{"compound": "aqueous [Pd(C2H8N2)2]²⁺", "system": "square planar, singlet, ligand bound by 4 amine N; ligand, in any protonation state: ethylenediamine", "method": "ωB97M-V/SMD//B3LYP-D4 with no outer waters", "q_IAO(Pd) [e]": 0.83, "mean intrinsic atomic orbital charge per ethylenediamine ligand [e]": 0.58, "intrinsic atomic orbital (IAO) charge of the most positive hydrogen [e]": 0.348}